{"compound": "W_1 on Cu(100)", "method": "transition-state theory on r2SCAN+rVV10", "remark": "this method missed its lab check on barriers; functionals disagree on its spin; the prefactor is assumed, and may be tenfold off", "rate per path of exchange with a surface atom (25 °C) [s⁻¹]": 3.6, "rate per path of exchange with a surface atom (100 °C) [s⁻¹]": 860, "rate per path of exchange with a surface atom (250 °C) [s⁻¹]": 440000, "rate per path of exchange with a surface atom (400 °C) [s⁻¹]": 1.4e+07}